Computed values

Calculations on AlMn₇Sc₄ [P3̄m1] (-2% uniaxial deformation along [112̄0]) with r²SCAN yield a mean atomic volume of 14.0 A^3/atom.